First-principles data

compound  space group  system  theory  ionization potential [eV]
Ni6Ba8N7  C2/c, no. 15  (11-1)-oriented surface, outermost layer half a layer of Ba, subsurface BaNi and N, from the bulk band edges  r2SCAN  2.25
Ru7Ba2O18  P-1, no. 2  (001)-oriented surface, outermost layer O, subsurface Ru, from the bulk band edges  r2SCAN  5.43
KAuF6 (potassium hexafluoroaurate)  R-3m, no. 166  (11-20)-oriented surface, outermost layer 2 F, subsurface KAuF2, from the bulk band edges  r2SCAN  9.55
AlGaZnTe4  I-4, no. 82  (110)-oriented surface, outermost layer half a layer of GaTe2, subsurface Te, from the bulk band edges  r2SCAN+rVV10  5.83